First-principles data

Formula; Space group; Case; Theory; Result
Li6WN4; P42/nmc; neutral N vacancy; r²SCAN; change in net magnetic moment per vacancy 1 μB
CuTaO3; C2/m; -; GGA-PBEsol; "shear modulus G 28 GPa; Young modulus 71 GPa"